[r²SCAN] Ti2Pt3 [Cmcm], (001) surface, 4.6 Å film: average nearest-neighbour interatomic distance = 2.518 Å, geometric slab thickness excluding atomic radii = 2.327 Å, shortest interatomic distance = 2.500 Å